Calculated properties

C on the Si site at the Σ11 (113)[1-10] symmetric tilt grain boundary of fluorite-structured CoSi2, GB solute coverage = 1.07 atoms nm⁻² | PBEsol (remark: not checked against measurements) | segregation energy from the same sort of site in bulk CoSi2 (negative if bound) (most stable site): -1.26 eV
a-HfOF2, ligand transfer F* + SiCl4 → Cl* + SiFCl3, which hands Cl to a top Hf atom (originally bonded to 6 F), cell area 1.39 nm² | ωB97M-V//r²SCAN+rVV10 (remark: r2SCAN+rVV10 missed its lab check on barriers; a higher saddle may lie on the way; one site of one small amorphous model) | activation barrier (from the adsorbed state): 1.07 eV | transition-state energy (relative to the separated reactants): 0.36 eV | reverse barrier (from the adsorbed products): 0.93 eV | overall barrier (largest rise from any state to a later one, desorption included): 1.07 eV